DFT results

Within DD-PBE0 on HSE06 geometries, C_N–O_N in 2H-aluminum nitride (charge +1, spin 1/2, about C1 symmetry, nucleus: N with 4 Al at 1.89 to 1.91 Å, 3.0 Å from the atom with the most spin) is found to have an isotropic part of the nitrogen-14 hyperfine tensor of 7.26 MHz, a nitrogen-14 anisotropic hyperfine parameter (A∥ − a)/2 of 3.56 MHz, a quadrupolar coupling constant CQ for nitrogen-14 of 0.40 MHz and a spin-up minus spin-down electron count in the atom's Voronoi cell of 0.065 electrons.